Calculated properties

r2SCAN+rVV10 run on SiCl4 adsorbed on Co(0001), with a full layer of H in fcc hollows, coverage 1.19 per nm², intact finished: shortest adsorbate-surface Cl(ads)···Co(surf) contact (non-bonded) = 3.85 Å, largest-magnitude change in Si-Cl bond length on adsorption (signed) = 0.001 Å